formula & symmetry & system & method & remark & result \\
\hline
TaW$_{4}$CrN$_{6}$ & P$\bar{6}$m2 & - & MACE-MPA-0 (machine-learned potential) & - & G$_{Hill}$ 154.1 GPa; Hill-averaged Young's modulus 406.0 GPa; elastic constant C$_{11}$ 610.0 GPa; elastic constant C$_{12}$ 307.6 GPa; elastic constant C$_{13}$ 215.5 GPa; elastic constant C$_{33}$ 644.2 GPa \\
Mg$_{4}$ZnSeTe$_{4}$ & I$\bar{4}$m2 & on the lattice of Cd4ZnSeTe4 & PET-OMAD-S (machine-learned potential) & - & G$_{Hill}$ 13.20 GPa; Hill-averaged Young's modulus 35.14 GPa; elastic constant C$_{11}$ 56.53 GPa; elastic constant C$_{12}$ 18.16 GPa; elastic constant C$_{13}$ 29.10 GPa; elastic constant C$_{33}$ 46.67 GPa \\
CsPdO$_{6}$Br & P312 & on the lattice of CsPdO6I & r²SCAN & - & G$_{Hill}$ 24.57 GPa; Hill-averaged Young's modulus 61.94 GPa; elastic constant C$_{11}$ 130.7 GPa; elastic constant C$_{12}$ 45.94 GPa; elastic constant C$_{13}$ 10.47 GPa \\
Rb$_{4}$ZrTiSb$_{4}$ & I222 & - & PBEsol & - & G$_{Hill}$ 6.09 GPa; Hill-averaged Young's modulus 16.34 GPa; Poisson's ratio (Voigt–Reuss–Hill average) 0.342; longitudinal sound velocity v$_{l}$ (polycrystalline) 2.537 km s⁻¹; transverse sound velocity v$_{t}$ of the polycrystalline aggregate 1.243 km s⁻¹ \\
KNa$_{2}$Cl$_{3}$ & P$\bar{3}$m1 & - & PBEsol & - & G$_{Hill}$ 12.94 GPa; Hill-averaged Young's modulus 32.78 GPa; elastic constant C$_{11}$ 38.15 GPa; elastic constant C$_{12}$ 13.79 GPa; elastic constant C$_{13}$ 17.07 GPa \\
CrMn$_{2}$Pd & Fm$\bar{3}$m & - & PET-OMat-S (machine-learned potential) & doubtful: the cell is unstable against strain in DFT & G$_{Hill}$ 25.74 GPa; Hill-averaged Young's modulus 72.42 GPa; elastic constant C$_{11}$ 140.7 GPa; elastic constant C$_{12}$ 124.2 GPa; elastic constant C$_{44}$ 52.53 GPa; Poisson's ratio (Voigt–Reuss–Hill average) 0.407 \\
YZnIn & P6$_{3}$/mmc & - & PET-MAD-S 1.6 (machine-learned potential) & - & G$_{Hill}$ 48.66 GPa; Hill-averaged Young's modulus 117.0 GPa; total energy with respect to the C2/m structure -5.24 meV per atom; Poisson's ratio (Voigt–Reuss–Hill average) 0.203; longitudinal sound velocity v$_{l}$ (polycrystalline) 4.439 km s⁻¹; transverse sound velocity v$_{t}$ of the polycrystalline aggregate 2.711 km s⁻¹ \\
Ni$_{4}$Ag$_{3}$In$_{3}$ & P2/m & - & MACE-MPA-0 (machine-learned potential) & - & G$_{Hill}$ 28.15 GPa; Hill-averaged Young's modulus 76.08 GPa; Poisson's ratio (Voigt–Reuss–Hill average) 0.351; longitudinal sound velocity v$_{l}$ (polycrystalline) 3.775 km s⁻¹; transverse sound velocity v$_{t}$ of the polycrystalline aggregate 1.806 km s⁻¹; Debye temperature Θ$_{D}$ from the average sound velocity 233.5 K \\
K4AuI2Cl & P-1 & - & PET-MAD-S 1.6 (machine-learned potential) & - & G$_{Hill}$ 7.32 GPa; Hill-averaged Young's modulus 18.55 GPa; Poisson's ratio (Voigt–Reuss–Hill average) 0.268; longitudinal sound velocity v$_{l}$ (polycrystalline) 2.603 km s⁻¹; transverse sound velocity v$_{t}$ of the polycrystalline aggregate 1.465 km s⁻¹; Debye temperature Θ$_{D}$ from the average sound velocity 142.9 K \\
K2InH5 & P4/mmm & - & PET-OMAD-S (machine-learned potential) & - & G$_{Hill}$ 10.06 GPa; Hill-averaged Young's modulus 25.01 GPa; elastic constant C$_{11}$ 29.52 GPa; elastic constant C$_{12}$ 3.28 GPa; elastic constant C$_{13}$ 7.89 GPa; elastic constant C$_{33}$ 58.02 GPa \\
VCuCd$_{2}$ & P4/mmm & on the lattice of VCuGa2 & PET-OMat-S (machine-learned potential) & doubtful: a control may not isolate what it is meant to, or may not be quite as described & G$_{Hill}$ 78.65 GPa; Hill-averaged Young's modulus 216.4 GPa; elastic constant C$_{11}$ 365.7 GPa; elastic constant C$_{12}$ 242.2 GPa; elastic constant C$_{13}$ 269.6 GPa; elastic constant C$_{33}$ 314.7 GPa \\
NaO & Cmce & - & SevenNet-0 (machine-learned potential) & - & G$_{Hill}$ 20.21 GPa; Hill-averaged Young's modulus 52.57 GPa; Poisson's ratio (Voigt–Reuss–Hill average) 0.301; longitudinal sound velocity v$_{l}$ (polycrystalline) 5.484 km s⁻¹; transverse sound velocity v$_{t}$ of the polycrystalline aggregate 2.927 km s⁻¹; Debye temperature Θ$_{D}$ from the average sound velocity 406.6 K \\